Task: estimate the PBEsol result for orthorhombic HfTaSi (Pnma, #62).
Answer: density of states within about 0.4 eV of the Fermi energy 0.504 states/eV per atom

Q: What does PBE give for a (11-20)-oriented trigonal ordered Sc0.5In0.5N surface (P3m1, #156) (5.3 Å thick)?
A: The electron affinity (EA) is 3.51 eV.

Q: What does optB88-vdW give for an ultrathin sheet of monoclinic ordered W0.5Mo0.5Te2 (C2/m, #12) (2-layer-thick film)?
A: The electron affinity (EA) is 3.91 eV.

Task: estimate the PBE result for the point defect Ga(Cd) (site 2 of 3) in monoclinic ordered Mg0.4Cd0.6Te (Cm, #8) (1 out of 9) (remark: doubtful).
Answer: total spin magnetic moment of the cell 0.225 μ_B and largest local magnetic moment (spin contribution) 0.042 μ_B